DFT results

1. short-circuited Zr(0001)/ZrO2(001)/Zr(0001) capacitor with a polar Pca2_1 film, single-domain film of 8 cation planes, atomically sharp contacts to hcp zirconium strained to match it, polarization with respect to the cubic fluorite phase: PBEsol with a finer k-mesh on r2SCAN+rVV10 geometries (remark: the same calculation in HSE06 missed its lab check; the electrode is strained by up to 6.2%; an electrode reconstructed) electron SBH at the interface on the tail side of the polarization vector 0.56 eV, n-type Schottky barrier with polarisation pointing towards the interface 0.42 eV
2. shorted metal-insulator-metal capacitor with WSi2(110) electrodes and a wurtzite Al0.86Sc0.14N(0001) dielectric, 8 cation planes thick, ordered alloy with zigzag chains of the rarer cation, tetragonal WSi2 strained to fit the film, abrupt single-domain model: PBEsol on r2SCAN+rVV10 geometries (remark: the same calculation in HSE06 missed its lab check; the electrode is strained by up to 7.7%; an electrode reconstructed) electron SBH at the interface on the tail side of the polarization vector 1.38 eV, n-type Schottky barrier with polarisation pointing towards the interface 1.77 eV, hole barrier Φh at the interface with negative bound polarization charge 2.13 eV, hole injection barrier at the electrode to which the polarization points 1.73 eV
3. shorted ferroelectric capacitor of (001)-oriented ZrO2 (space group Pca2_1) with LaO-terminated LaNiO3(001) electrodes, film thickness 8 cation planes, cubic perovskite LaNiO3 matched to the film, single-domain model with abrupt interfaces, polarization counted from cubic fluorite: RPBE on r2SCAN+rVV10 geometries (remark: the same calculation in HSE06 missed its lab check; the electrode is strained by up to 5.7%; an electrode reconstructed) electron SBH at the interface on the tail side of the polarization vector 2.51 eV, n-type Schottky barrier with polarisation pointing towards the interface 2.16 eV, hole barrier Φh at the interface with negative bound polarization charge 1.40 eV, hole injection barrier at the electrode to which the polarization points 1.74 eV
4. a shorted capacitor of polar (Pca21) Hf0.5Zr0.5O2 (001) between O-ended RuO2(100) electrodes, 8 cation planes thick, ordered alloy, rutile RuO2 strained to fit the film, abrupt single-domain model, polarization counted from cubic fluorite, with 1/2 O added and 1/2 H added for each outermost cation at its top interface, polarized away from the top interface: spin-polarized r2SCAN+rVV10 on geometries relaxed without spin (remark: the same calculation in HSE06 missed its lab check; sensitive to spin; the film became distorted at an interface) electron SBH at the interface on the tail side of the polarization vector 3.82 eV, n-type Schottky barrier with polarisation pointing towards the interface 2.07 eV, hole barrier Φh at the interface with negative bound polarization charge 0.79 eV, hole injection barrier at the electrode to which the polarization points 2.54 eV
5. short-circuited W(110)/HfO2(001)/W(110) capacitor with a polar Pca2_1 film, 10 cation monolayers, bcc tungsten epitaxially strained to the film, atomically sharp interfaces, single domain, P measured from cubic fluorite: PBEsol on r2SCAN+rVV10 geometries (remark: the same calculation in HSE06 missed its lab check) electron SBH at the interface on the tail side of the polarization vector 1.59 eV, n-type Schottky barrier with polarisation pointing towards the interface 2.04 eV, hole barrier Φh at the interface with negative bound polarization charge 2.80 eV, hole injection barrier at the electrode to which the polarization points 2.36 eV
6. shorted W(110)/w-Al0.67Sc0.33N(0001)/Al(111) stack, listed bottom/film/top, 8 cation planes thick, ordered alloy with zigzag chains of the rarer cation, bcc W and fcc Al strained to fit the film, abrupt single-domain model, polarized toward the top interface: PBEsol on r2SCAN+rVV10 geometries (remark: the same calculation in HSE06 missed its lab check) electron SBH at the interface on the tail side of the polarization vector 0.68 eV, n-type Schottky barrier with polarisation pointing towards the interface 0.85 eV, hole barrier Φh at the interface with negative bound polarization charge 2.12 eV, hole injection barrier at the electrode to which the polarization points 1.96 eV
7. metal-ferroelectric-metal stack of (111)-oriented Pca2_1 HfO2 and Au(111) electrodes at zero bias, single-domain slab with 6 cation planes, fcc gold strained to fit it, atomically abrupt interfaces, polarization measured from the cubic fluorite structure: TASK on r2SCAN+rVV10 geometries (remark: the same calculation in HSE06 missed its lab check; the electrode is strained by up to 7.7%; an electrode reconstructed) electron SBH at the interface on the tail side of the polarization vector 3.19 eV, n-type Schottky barrier with polarisation pointing towards the interface 2.52 eV, hole barrier Φh at the interface with negative bound polarization charge 2.62 eV, hole injection barrier at the electrode to which the polarization points 3.29 eV
8. a shorted capacitor of tetragonal (P4mm) PbTiO3 (001) between Ru(0001) electrodes, 11 cation planes thick, ending in TiO2, hcp Ru strained to fit the film, abrupt single-domain model: TASK on r2SCAN+rVV10 geometries (remark: the same calculation in HSE06 missed its lab check; a band edge is near the Fermi level in r2SCAN+rVV10, so carriers may spill into the film; electrons in the film probably pin an interface's barrier) electron SBH at the interface on the tail side of the polarization vector 0.36 eV, n-type Schottky barrier with polarisation pointing towards the interface 0.11 eV, hole barrier Φh at the interface with negative bound polarization charge 2.19 eV, hole injection barrier at the electrode to which the polarization points 2.44 eV
9. (001)-oriented polar orthorhombic Hf0.5Zr0.5O2 (space group Pca2_1) between short-circuited tantalum-terminated TaN(111) electrodes, 8-cation-layer single-domain film, chemically ordered alloy, rock-salt TaN electrodes strained to match it, abrupt interfaces, polarization relative to cubic fluorite, O-enriched top interface (1/2 atom added per outermost cation), polarized toward the top electrode: LDA on r2SCAN+rVV10 geometries (remark: the same calculation in HSE06 missed its lab check; an electrode reconstructed) electron SBH at the interface on the tail side of the polarization vector 0.80 eV, n-type Schottky barrier with polarisation pointing towards the interface 0.90 eV, hole barrier Φh at the interface with negative bound polarization charge 3.21 eV, hole injection barrier at the electrode to which the polarization points 3.11 eV
10. a shorted capacitor of wurtzite Ga0.67Sc0.33N (0001) between Rh-ended RhAl(001) electrodes, 8 cation planes thick, ordered alloy with zigzag chains of the rarer cation, CsCl-type RhAl strained to fit the film, abrupt single-domain model: PBEsol on r2SCAN+rVV10 geometries (remark: the same calculation in HSE06 missed its lab check) electron SBH at the interface on the tail side of the polarization vector 1.94 eV, n-type Schottky barrier with polarisation pointing towards the interface 1.49 eV, hole barrier Φh at the interface with negative bound polarization charge 1.08 eV, hole injection barrier at the electrode to which the polarization points 1.54 eV
11. short-circuited Mo(110)/ZrO2(001)/Mo(110) capacitor with a polar Pca2_1 film, 8 cation monolayers, bcc molybdenum epitaxially strained to the film, atomically sharp interfaces, single domain, P measured from cubic fluorite: PBEsol with a finer k-mesh on r2SCAN+rVV10 geometries (remark: the same calculation in HSE06 missed its lab check) n-type Schottky barrier with polarisation pointing towards the interface 1.18 eV
12. a shorted capacitor of polar (Pca21) HfO2 (001) between Ti-ended TiN(111) electrodes, 8 cation planes thick, rock-salt TiN strained to fit the film, abrupt single-domain model, polarization counted from cubic fluorite, with 1/2 O removed and 1/2 F added for each outermost cation at its top interface, polarized away from the top interface: HSE06 band edges on the r2SCAN+rVV10 line-up (remark: this method missed its lab check) electron SBH at the interface on the tail side of the polarization vector 1.76 eV, n-type Schottky barrier with polarisation pointing towards the interface 1.71 eV, hole barrier Φh at the interface with negative bound polarization charge 4.38 eV, hole injection barrier at the electrode to which the polarization points 4.43 eV
13. a shorted capacitor of wurtzite Al0.67Sc0.33N (0001) on Mo(110) and under Ru(0001), 8 cation planes thick, ordered alloy with zigzag chains of the rarer cation, bcc Mo and hcp Ru strained to fit the film, abrupt single-domain model, polarized toward the top interface: LDA on r2SCAN+rVV10 geometries (remark: the same calculation in HSE06 missed its lab check) electron SBH at the interface on the tail side of the polarization vector 0.80 eV, n-type Schottky barrier with polarisation pointing towards the interface 1.29 eV, hole barrier Φh at the interface with negative bound polarization charge 2.02 eV, hole injection barrier at the electrode to which the polarization points 1.53 eV
14. (001)-oriented polar orthorhombic Hf0.5Zr0.5O2 (space group Pca2_1) between short-circuited oxygen-terminated IrO2(100) electrodes, 8 cation planes thick, ordered alloy, rutile IrO2 strained to fit the film, abrupt single-domain model, polarization counted from cubic fluorite, with 1/2 O removed for each outermost cation at its top interface, polarized toward the top interface: r2SCAN+rVV10 (remark: the same calculation in HSE06 missed its lab check; an electrode reconstructed; the film became distorted at an interface) electron SBH at the interface on the tail side of the polarization vector 3.65 eV, n-type Schottky barrier with polarisation pointing towards the interface 1.78 eV, hole barrier Φh at the interface with negative bound polarization charge 0.95 eV, hole injection barrier at the electrode to which the polarization points 2.82 eV
15. ferroelectric orthorhombic (Pca2_1) Hf0.5Zr0.5O2(001) sandwiched between ZrN(110) electrodes under short-circuit conditions, abrupt monodomain MFM stack, ordered alloy of 8 cation layers, rs-ZrN strained to the ferroelectric's lattice, P with respect to cubic fluorite: r2SCAN+rVV10 (remark: the same calculation in HSE06 missed its lab check; the electrode is strained by up to 6.4%; an electrode reconstructed) electron SBH at the interface on the tail side of the polarization vector 1.03 eV, n-type Schottky barrier with polarisation pointing towards the interface 0.78 eV, hole barrier Φh at the interface with negative bound polarization charge 3.57 eV, hole injection barrier at the electrode to which the polarization points 3.83 eV
16. shorted capacitor of wurtzite Al0.67Sc0.33N (0001) between a platinum (111) bottom electrode and a palladium (111) top electrode, 8 cation planes thick, ordered alloy with zigzag chains of the rarer cation, fcc Pt and fcc Pd strained to fit the film, abrupt single-domain model, polarized toward the top interface: HSE06 band edges on the r2SCAN+rVV10 line-up (remark: this method missed its lab check) electron SBH at the interface on the tail side of the polarization vector 2.16 eV, n-type Schottky barrier with polarisation pointing towards the interface 2.14 eV, hole barrier Φh at the interface with negative bound polarization charge 2.03 eV, hole injection barrier at the electrode to which the polarization points 2.05 eV